Simulation summary

When a (001)-oriented GeSiN2O surface (No. 4) (14.4 Å thick) is calculated with HSE06@PBE, the ionization potential (IP) is 7.46 eV.
When Li2La2In11Ga (Fmm2) is calculated with r2SCAN meta-GGA, the mean atomic volume is 24.5 Å³/atom.
We ran r2SCAN meta-GGA on Ge at the Sb position (GeSb) (5-fold site) in Pd2LaSb2 (No. 129) (6.25% Ge doping) and found that its DOS within ~0.4 eV of E_F is 0.393 states/eV per atom.
We ran r2SCAN meta-GGA on the (110) surface of 3C-SiC (F-43m) (9.3 Å film, hydrogen-capped) and found that its ionization potential (IP) is 5.29 eV.